Computed values

Q: What does DFT-r2SCAN give for an In atom (bonded to 6 O at 2.09 to 2.24 Å) in a-InGaO (In:Ga = 3:1) (quenched, defect-free, sample ID 8) (remark: such values missed their lab check, which had only other elements; a learned potential made the glass)?
A: The quadrupole coupling C_Q of ¹¹⁵In is -161 MHz and the field-gradient asymmetry η is 0.51.